[SevenNet-0 (machine-learned potential)] Fe7Ni [No. 229] (remark: without LO-TO splitting): highest phonon wavenumber at q = 0 (without LO–TO splitting) = 317 cm^-1
[GGA-PBEsol] Y2MgAl [P4/mmm]: formation energy per atom = -0.29 eV/atom